First-principles data

Formula	Symmetry	System	Method	Result
H4GeNCl3	R3	at 0.5 GPa	HSE06+D3	calculated smallest direct gap 3.289 eV
ordered LiTlS$_{0.5}$Te$_{1.5}$	C2	biaxial ε$_{∥}$ = +1%, (001) plane	HSE	calculated smallest direct gap 1.332 eV; energy relative to the unstrained cell 0.835 meV/atom; mean in-plane stress, positive in tension 0.430 GPa
pyrochlore-type In$_{2}$Si$_{2}$O$_{7}$	-	-	r²SCAN0+SOC	calculated smallest direct gap 5.604 eV
CsNa$_{2}$YCl$_{6}$	R3	-	SOGGA11-X	calculated smallest direct gap 8.236 eV